Calculated properties

Compound & Symmetry & Method & Result \\
\hline
tetragonal ordered Cd$_{0.25}$Hg$_{0.75}$Te & I$\bar{4}$2m, No. 121 & PET-MAD-S 1.6 (machine-learned potential) & shear modulus (VRH average) 9.11 GPa; Hill-averaged Young's modulus 25.32 GPa; C$_{11}$ 44.23 GPa; C$_{12}$ 35.50 GPa; C$_{13}$ 35.59 GPa; C$_{33}$ 43.70 GPa \\
monoclinic HfTiGaSi$_2$ (hafnium titanium gallium silicide) & Cm, No. 8 & BEEF-vdW & V/N 16.1 Å³ per atom \\